Computed values

compound & system & method & remark & result \\
\hline
bare Ru(0001) surface & reaction Ru(EtCp)2 → C14H17Ru* + H* (by C-H scission; Ru(EtCp)2 = bis(ethylcyclopentadienyl)ruthenium) at a full inhibitor layer of chlorotrimethylsilane (bound by SiMe3Cl → SiC3H8Cl* + ½ H2; 2.5 per nm²), less one molecule per cell,, in-plane cell area 1.57 nm² & rev-vdW-DF2//r2SCAN+rVV10 & not checked against measurements; the inhibitors move aside, over an unknown barrier & apparent activation energy relative to the separated reactants 0.02 eV; reaction barrier from the adsorbed state 0.32 eV; transition-state energy difference between the inhibited and uninhibited surfaces (inhibited − uninhibited, each at its best site) 1.86 eV; ΔE$_{rxn}$ (separated reactants → adsorbed products) -0.60 eV \\
clean TiN(100) surface & reaction [CH3O]* + Ru(tmm)(CO)3 → [CH3O]Ru(tmm)(CO)2* + CO (Ru(tmm)(CO)3 = tricarbonyl(trimethylenemethane)ruthenium) at a full inhibitor layer of trimethoxy(phenyl)silane (bound by SiPh(OMe)3 → SiC8H11O2* + CH3O*; 1.1 per nm²), in-plane cell area 1.78 nm² & optB88-vdW//r2SCAN+rVV10 & not checked against measurements; from a constrained structure, not a true saddle & apparent activation energy relative to the separated reactants 0.94 eV; reaction barrier from the adsorbed state 1.89 eV \\